Formula; Space group; Theory; Result
TiGeTe4; P2_12_12, #18; r²SCAN; Ti–neighbour distance averaged over the 6 closest atoms 2.759 Å
Ti3ZrMg2O10; Cm, #8; HSE06; "Ti–neighbour distance averaged over the 6 closest atoms 1.979 Å; Zr–neighbour distance averaged over the 6 closest atoms 2.076 Å"